Calculated properties

Calculations on the (10-10) facet of intermetallic Y3Ni2CuAl3 (P-62m, #189) (18.1 Å film) with DFT (r2SCAN) yield an average nearest-neighbor distance ⟨d_NN⟩ of 2.666 angstrom, a film thickness measured between the outermost atomic centers of 16.75 angstrom and a minimum distance between any two atoms of 2.512 angstrom.